{"formula": "Lu₂Ba₃O₇", "sg": "I4/mmm, tetragonal", "xc": "r²SCAN", "luminous transmittance of a 10 nm thick film [%]": 94, "width of the hyperbolic region [eV]": 0.03, "⟨ε2^inter⟩ (800–2500 nm)": 9.2}
{"formula": "FeK₂C₄O₄", "sg": "Fddd, orthorhombic", "xc": "r²SCAN", "occupation n_2p per O atom": 4.6, "normalized first moment of the occupied O 2p projected density of states about the VBM [eV]": -6.20}
{"formula": "Cu3Ga2", "sg": "C2/m", "xc": "r²SCAN", "nearest-neighbour Cu–Ga distance [Å]": 2.53}
{"formula": "Ta₂AgSe₂S₄", "sg": "C2/m, monoclinic", "xc": "r²SCAN+rVV10", "main component Vzz of the EFG tensor at Se [×10²¹ V/m²]": -9.30, "asymmetry parameter of the electric field gradient at Se": 0.67}
{"formula": "Ag2MgAlSe4", "sg": "I-4", "xc": "r²SCAN+rVV10", "main component Vzz of the EFG tensor at Mg [×10²¹ V/m²]": -0.16, "asymmetry parameter of the electric field gradient at Mg": 0.00, "unsigned quadrupole coupling constant (QCC) of Mg [MHz]": 0.762, "frequency of the uppermost Mg NQR line [MHz]": 0.229, "main component Vzz of the EFG tensor at Al [×10²¹ V/m²]": 0.19, "asymmetry parameter of the electric field gradient at Al": 0.00}
{"formula": "AlPtPdY", "sg": "P3̄m1, trigonal", "xc": "r²SCAN", "density of states at the Fermi energy [per eV per atom]": 0.51}
{"formula": "SnInCoLa₂", "sg": "P4/mmm, tetragonal", "xc": "r²SCAN", "optical absorption per unit volume of a small spherical particle in water between 400 and 700 nm [μm²/μm³]": 14, "optical absorption per unit volume of a small spherical particle in water between 700 and 1350 nm [μm²/μm³]": 5.0}
{"formula": "C₅H₈LiNO₄", "sg": "P1, triclinic", "xc": "r²SCAN+rVV10", "shear modulus [GPa]": 14.7, "modulus of elasticity [GPa]": 38.5, "Poisson ratio": 0.32, "calculated density [g/cc]": 1.66, "bulk modulus under hydrostatic loading [GPa]": 30.8, "universal elastic anisotropy index": 2.0}